First-principles data

substitution step from [ReO3(OH)(H2O)] + C2H5NO2 to [ReO3(C2H4NO2)(H2O)] + H2O in water, ligand, in any protonation state: glycinate / PBE0-D3(BJ)/SMD//B3LYP-D4 with no outer waters (remark: not checked against measurements, and ωB97M-V/SMD's mean absolute error on binding constants is 9.3 log units) / decimal logarithm of the equilibrium constant K at 25 °C: 3.8
the aqueous equilibrium [Hf(C3H2O4)(OH)4]²⁻ + C3H4O4 ⇌ [Hf(C3H2O4)2(OH)2]²⁻ + 2 H2O, ligand, in any protonation state: malonate / PBE0-D3(BJ)/SMD//B3LYP-D4 with 12 explicit outer waters (remark: not checked against measurements, and ωB97M-V/SMD's mean absolute error on binding constants is 2.5 log units) / decimal logarithm of the equilibrium constant K at 25 °C: 9.2
formation of [Ta(C6H5O)(OH)5]⁻ and H2O from [TaO(OH)4(H2O)]⁻ and C6H6O in aqueous media, ligand, in any protonation state: phenolate / ωB97M-V/SMD//B3LYP-D4 with 12 explicit outer waters (remark: not checked against measurements, and ωB97M-V/SMD's mean absolute error on binding constants is 2.5 log units) / decimal logarithm of the equilibrium constant K at 25 °C: 3.3 / ΔrG° at 25 °C: -18.7 kJ mol⁻¹
aqueous equilibrium [Hf(OH)4(H2O)2] + H3P2O7⁻ + H⁺ ⇌ [Hf(H2P2O7)(OH)2(H2O)4], ligand, in any protonation state: pyrophosphate / ωB97M-V/SMD//B3LYP-D4 with 12 explicit outer waters (remark: not checked against measurements, and ωB97M-V/SMD's mean absolute error on binding constants is 2.5 log units; a species often fell apart among outer waters) / decimal logarithm of the equilibrium constant K at 25 °C: 13.2 / ΔrG° at 25 °C: -75.4 kJ mol⁻¹
reaction [TiO(H2O)5]²⁺ + C3H6O3 ⇌ [Ti(C3H5O3)(OH)(H2O)3]²⁺ + 2 H2O in aqueous solution, ligand, in any protonation state: L-lactate / PBE0-D3(BJ)/SMD//B3LYP-D4 with no outer waters (remark: not checked against measurements, and ωB97M-V/SMD's mean absolute error on binding constants is 9.3 log units) / decimal logarithm of the equilibrium constant K at 25 °C: 1.0
addition of neutral H4SiO4 to [Sb(H3SiO4)(OH)2] yielding [Sb(H3SiO4)2(OH)(H2O)] in aqueous medium, ligand, in any protonation state: silicate / ωB97M-V/SMD//B3LYP-D4 with 12 explicit outer waters (remark: not checked against measurements, and ωB97M-V/SMD's mean absolute error on binding constants is 2.5 log units) / decimal logarithm of the equilibrium constant K at 25 °C: 1.0 / ΔrG° at 25 °C: -5.5 kJ mol⁻¹
the aqueous equilibrium [Zr(OH)2(H2O)6]²⁺ + C3H4O4 ⇌ [Zr(C3H3O4)(OH)(H2O)4]²⁺ + 3 H2O, ligand, in any protonation state: malonate / r²SCAN-D4/SMD//B3LYP-D4 with no outer waters (remark: not checked against measurements, and ωB97M-V/SMD's mean absolute error on binding constants is 9.3 log units) / decimal logarithm of the equilibrium constant K at 25 °C: 4.6
[Zr(OH)4(H2O)2](aq) + C6H9NO6 ⇌ [Zr(C6H6NO6)(OH)(H2O)3](aq) + 2 H2O, ligand, in any protonation state: nitrilotriacetate / ωB97M-V/C-PCM//B3LYP-D4 with no outer waters (remark: not checked against measurements, and ωB97M-V/SMD's mean absolute error on binding constants is 9.3 log units) / decimal logarithm of the equilibrium constant K at 25 °C: 23.5
the aqueous equilibrium [TaO(OH)4(H2O)]⁻ + C2H4O3 ⇌ [Ta(C2H2O3)(OH)4]⁻ + 2 H2O, ligand, in any protonation state: glycolate / DLPNO-CCSD(T)/CBS//B3LYP-D4 plus ωB97M-V/SMD solvation with no outer waters (remark: not checked against measurements, and ωB97M-V/SMD's mean absolute error on binding constants is 9.3 log units) / decimal logarithm of the equilibrium constant K at 25 °C: 9.0
formation of [MoO2(C2H2O4)(C2O4)(OH)]⁻ and H2O from [MoO2(C2O4)(OH)(H2O)]⁻ and C2H2O4 in aqueous media, ligand, in any protonation state: oxalate / PBE0-D3(BJ)/SMD//B3LYP-D4 with 12 explicit outer waters (remark: not checked against measurements, and ωB97M-V/SMD's mean absolute error on binding constants is 2.5 log units) / decimal logarithm of the equilibrium constant K at 25 °C: -1.7
[TaO(OH)3(H2O)2](aq) + C6H9N3O2 ⇌ [TaO(C6H8N3O2)(OH)2](aq) + 3 H2O, ligand, in any protonation state: L-histidinate / LC-ωPBE-D3(BJ)/SMD//B3LYP-D4 with no outer waters (remark: not checked against measurements, and ωB97M-V/SMD's mean absolute error on binding constants is 9.3 log units) / decimal logarithm of the equilibrium constant K at 25 °C: 12.1
the aqueous equilibrium [Zr(OH)2(H2O)6]²⁺ + C9H7NO ⇌ [Zr(C9H6NO)(OH)(H2O)4]²⁺ + 3 H2O, ligand, in any protonation state: 8-hydroxyquinolinate / LC-ωPBE-D3(BJ)/SMD//B3LYP-D4 with no outer waters (remark: not checked against measurements, and ωB97M-V/SMD's mean absolute error on binding constants is 9.3 log units) / decimal logarithm of the equilibrium constant K at 25 °C: 9.8